First-principles data

HfCpCl3 adsorbed on Hf/N-terminated HfN(100) / rev-vdW-DF2 (remark: this method missed its lab check) / surface binding energy of the adsorbate, E_b (negative if bound): -3.48 eV / formation energy relative to Hf(s), CH4(g), HCl(g) and H2(g): -3.05 eV
CHF3 adsorbed on fluorinated bixbyite Y2O3(111), with 3.1 bridging F per nm², coverage 0.52 per nm², intact / RPBE-D3//r²SCAN+rVV10 (remark: not checked against measurements) / adsorption energy, negative when adsorption is favourable: -0.41 eV
Zr(NMe2)4 adsorbed on bare hexagonal La2O3(0001), coverage 0.83 per nm², intact / HSE06-D3//r²SCAN+rVV10 (remark: not checked against measurements) / adsorption energy, negative when adsorption is favourable: -3.15 eV
iPrOH adsorbed on fluorinated monoclinic ZrO2(-111), with 18.0 F per nm², coverage 0.75 per nm², intact / ωB97M-V//r²SCAN+rVV10 (remark: not checked against measurements; the surface is metastable, as it has a lower form; a bond of the surface opens) / adsorption energy, negative when adsorption is favourable: -1.50 eV